Simulation summary

According to DFT-HSE06, the (110) facet of Ag2PdIrF8 (space group P-1) (F termination above F, F and AgF, from the bulk band edges) has an ionization energy of 7.8 eV.
According to DFT-HSE06, the (110) facet of AgMg2GaTe4 (space group I-42m) (AgGaTe2 termination above Te, from the bulk band edges) has an ionization energy of 5.9 eV.